Simulation summary

crystal & symmetry & functional & result \\
\hline
Nb$_3$C$_2$S & #160 & r2SCAN & ΔH$_f$ -0.82 eV/atom \\
Os$_2$Ir$_7$C & #187 & r2SCAN & volume per atom 13.3 Å³ per atom \\